Cu(111) (clean surface), MoO2Cl2 adsorbed on a full inhibitor layer of acetic acid (bound by AcOH → C2H3O2* + ½ H2; 6.7 per nm²), less one molecule per cell,, 1.48 nm² cell, gas at 10 Pa
functional: transition-state theory on r2SCAN+rVV10
remark: not checked against measurements; it binds more strongly between the inhibitors; rates may be too high at low temperature; with estimated vibrations
log10 θeq of the intact molecule at 400 °C, neglecting reactions: -8.5